Computed values

* P vacancy near the Al2O3/InP(001) (In-terminated) interface, 8.0 Å into the InP from interface 1, the upper cation-terminated (001) face of InP against Al2O3, at a site bonded to 4 In: HSE06 (remark: one site in one model; a metastable level; this method missed its lab check) transition level above valence band of InP (+1/0) 1.12 eV, transition level below conduction band of InP (+1/0) 0.20 eV, transition level above valence band of amorphous Al2O3 (+1/0) 2.90 eV, transition level below conduction band of amorphous Al2O3 (+1/0) 2.53 eV, transition level above valence band of InP (0/-1) 0.99 eV, transition level below conduction band of InP (0/-1) 0.33 eV